Simulation summary

Crystal & Space group & Theory & Result \\
\hline
BaLaPt2 & R-3m & r2SCAN & abs(C$_{Q}$) for La 14.7 MHz; highest nuclear quadrupole resonance frequency of lanthanum 3.15 MHz \\
strontium lanthanum gallate & I4mm, No. 107 & r2SCAN & abs(C$_{Q}$) for La 60.0 MHz; highest nuclear quadrupole resonance frequency of lanthanum 12.9 MHz; electric field gradient (EFG) V$_{zz}$ at gallium nuclei 4.36 ×10²¹ V/m²; asymmetry parameter η of the Ga EFG tensor 0.00; abs(C$_{Q}$) for Ga 18.0 MHz; highest nuclear quadrupole resonance frequency of gallium 9.01 MHz \\
Cs$_{2}$RbPuBr$_{6}$ & P2$_{1}$/c, No. 14 & r2SCAN+U & abs(C$_{Q}$) for Rb 3.04 MHz; highest nuclear quadrupole resonance frequency of rubidium 1.52 MHz \\
ordered Hf$_{0.5}$Ti$_{0.5}$Cu$_{2}$ & Cmmm, No. 65 & r2SCAN & abs(C$_{Q}$) for Ti 20.7 MHz; highest nuclear quadrupole resonance frequency of titanium 4.43 MHz \\
CuP4Se3I & Cmce & r2SCAN+rVV10 & abs(C$_{Q}$) for I 371 MHz; highest nuclear quadrupole resonance frequency of iodine 101 MHz \\
Ba$_{5}$CaMg$_{3}$ & P6$_{3}$/mcm, No. 193 & r2SCAN & abs(C$_{Q}$) for Mg 2.02 MHz; highest nuclear quadrupole resonance frequency of magnesium 0.600 MHz \\
TlAgZrTeSeS & P2$_{1}$/m, No. 11 & r2SCAN+rVV10 & abs(C$_{Q}$) for Zr 14.5 MHz; highest nuclear quadrupole resonance frequency of zirconium 3.88 MHz; electric field gradient (EFG) V$_{zz}$ at tellurium nuclei 20.1 ×10²¹ V/m²; asymmetry parameter η of the Te EFG tensor 0.07; electric field gradient (EFG) V$_{zz}$ at selenium nuclei 11.3 ×10²¹ V/m²; asymmetry parameter η of the Se EFG tensor 0.38 \\
Na$_{4}$Ga$_{3}$Si$_{3}$O$_{12}$Br sodalite & - & r2SCAN & abs(C$_{Q}$) for O 4.86 MHz; highest nuclear quadrupole resonance frequency of oxygen 1.41 MHz; electric field gradient (EFG) V$_{zz}$ at bromine nuclei 0.00 ×10²¹ V/m² \\
TiRuPtGa & I-4m2 & r2SCAN & abs(C$_{Q}$) for Ru 53.0 MHz; highest nuclear quadrupole resonance frequency of ruthenium 15.9 MHz; electric field gradient (EFG) V$_{zz}$ at gallium nuclei 0.45 ×10²¹ V/m²; asymmetry parameter η of the Ga EFG tensor 0.00; abs(C$_{Q}$) for Ga 1.87 MHz; highest nuclear quadrupole resonance frequency of gallium 0.936 MHz \\
ZrBi$_{4}$ & I$\bar{4}$2m, No. 121 & r2SCAN+rVV10 & abs(C$_{Q}$) for Bi 829 MHz; highest nuclear quadrupole resonance frequency of bismuth 138 MHz \\
BiAlMg$_{6}$ & Amm2, #38 & r2SCAN & abs(C$_{Q}$) for Bi 185 MHz; highest nuclear quadrupole resonance frequency of bismuth 28.8 MHz \\
Sr3MgGe2O8 & C2/c & r2SCAN & abs(C$_{Q}$) for Ge 30.9 MHz; highest nuclear quadrupole resonance frequency of germanium 4.94 MHz \\
MgPd$_{2}$In$_{6}$ & C2/m, No. 12 & r2SCAN & abs(C$_{Q}$) for Pd 31.4 MHz; highest nuclear quadrupole resonance frequency of palladium 8.62 MHz \\
Mg3Rh3CuGa2 & P-62m & r2SCAN & abs(C$_{Q}$) for Ga 20.4 MHz; highest nuclear quadrupole resonance frequency of gallium 10.2 MHz \\
BaCuMgTe$_{3}$ & Cmcm, No. 63 & r2SCAN+rVV10 & abs(C$_{Q}$) for Cu 4.83 MHz; highest nuclear quadrupole resonance frequency of copper 2.42 MHz; electric field gradient (EFG) V$_{zz}$ at magnesium nuclei 0.26 ×10²¹ V/m²; asymmetry parameter η of the Mg EFG tensor 0.54; abs(C$_{Q}$) for Mg 1.23 MHz; highest nuclear quadrupole resonance frequency of magnesium 0.350 MHz \\
Cs$_{2}$TaCl$_{4}$F$_{2}$ & C2/m, No. 12 & r2SCAN+rVV10 & abs(C$_{Q}$) for Ta 1228 MHz; highest nuclear quadrupole resonance frequency of tantalum 263 MHz; electric field gradient (EFG) V$_{zz}$ at fluorine nuclei 2.08 ×10²¹ V/m²; asymmetry parameter η of the F EFG tensor 0.13 \\